Calculated properties

With hybrid DFT (HSE06), we obtain for an O vacancy with added 2 H near the interface of HfO2/SiO2 on Si(001) (model 2) (0.0 Å into the Si from interface 1, the upper (001) face of Si against SiO2) (remark: one site in one model; shallow levels aren't counted) a defect charge stable across the Si bandgap of 0.00 e.
Calculations on heavily Sb-doped Si$_3$Ge (P-4m2) with 1.04% substitution on the Si sublattice (3.8×10²⁰ cm⁻³) (ordered alloy, charge-neutral dopants repeated periodically, Si_2Ge_2-coordinated site, cell at the pristine-host r2SCAN lattice, site symmetry mm2 (C2v), spin-orbit omitted) with HSE06 on r²SCAN geometries (remark: not checked against measurements; another form is close in energy, and other methods may prefer it) yield an rms electron–impurity matrix element times supercell volume at momentum transfer 0.57 Å⁻¹, 0.21 eV from the band edge of 3 eV Å³.
Calculations on an O atom (bonded to 1 Ga and 2 Zn at 1.81 to 1.91 Å) in amorphous In-Ga-Zn oxide (In:Ga:Zn = 3:1:1) (defect-free, quenched sample 6) with LAK on r²SCAN geometries (remark: such values missed their lab check; a learned potential made the glass) yield a ¹⁷O quadrupole coupling constant (C_Q) of 4.83 MHz.
With HSE06 on r²SCAN geometries, we obtain for an In atom (bonded to 5 O; 3.08 Å from the defect) at interstitial H (charge -1; as a hydroxyl; nearest metals Zn at 2.4 Å, Zn at 2.5 Å, Zn at 2.8 Å, Zn at 2.8 Å and Zn at 2.8 Å) in amorphous In-Zn mixed oxide with a molar In-to-Zn ratio of 1:1 (remark: such values missed their lab check, which had only other elements; a learned potential made the glass; it may ionize in a larger cell; metals trap two of the electrons, and in HSE06 such forms are almost never as stable as charge +1) a ¹¹⁵In NMR quadrupolar coupling parameter C_Q of -183 MHz.